First-principles data

We ran DFT-r2SCAN on manganese nickel arsenide (MnNiAs) (space group No. 189) and found that its net magnetic moment μ is 0.00 μ_B/atom.
When F2La2NiO3 (space group No. 66) is calculated with r2SCAN+U, the net magnetic moment μ is 0.00 μ_B/atom.
When Ba2V3O9 (space group P21) is calculated with r2SCAN+U, the net magnetic moment μ is 0.00 μ_B/atom.
We ran DFT-r2SCAN on hexagonal manganese arsenide and found that its net magnetic moment μ is 1.82 μ_B/atom. Experiment gives it a saturation moment per atom of 1.7 μB (NiAs type, extrapolated to 0 K, magnetization).
When CCr2Si2Y2 (space group No. 12) is calculated with DFT-r2SCAN, the net magnetic moment μ is 0.00 μ_B/atom.
When titanium sulfide (Ti8S3) (space group No. 12) is calculated with DFT-r2SCAN, the net magnetic moment μ is 0.01 μ_B/atom.
When Br3Ce2O (space group No. 12) is calculated with r2SCAN+rVV10, the net magnetic moment μ is 0.17 μ_B/atom.
We ran DFT-r2SCAN on lutetium nickelate perovskite (space group No. 14) and found that its net magnetic moment μ is 0.20 μ_B/atom.